{"compound": "ZrNbAl", "space_group": "P6mm, no. 183", "system": "spin-paired calculation", "method": "r²SCAN", "heat of formation [eV per atom]": -0.4}
{"compound": "Al5BiP4", "space_group": "Cmc21", "method": "r²SCAN+rVV10", "mean atomic volume [Å^3/atom]": 22}
{"compound": "OsRe3O8", "space_group": "Immm", "method": "r²SCAN", "remark": "the magnetic order is undecided", "magnetic moment per atom [μB per atom]": 0.0}
{"compound": "SrHfPtAu2", "space_group": "Pmmm", "method": "r²SCAN", "mean atomic volume [Å^3/atom]": 22}